HSE06 hybrid DFT predicts that substitutional Pt paired with substitutional Bi (Pt_Si–Bi_Si) in diamond cubic Si (No. 227) (charge 0, spin 1/2, about Cs symmetry, nucleus: Si with 3 Si at 2.34 Å and 1 Bi at 2.62 Å, 4.34 Å from the atom with the most spin, mean of 2 alike) (remark: the ground state is unsure; the isotropic part lacks core polarization) has a ²⁹Si A-tensor principal component of least magnitude of -3.71 MHz, a ²⁹Si hyperfine parameter A2 (principal values ordered by magnitude) of -4.77 MHz and a ²⁹Si HF tensor principal value Aii (largest in magnitude) of -17.3 MHz.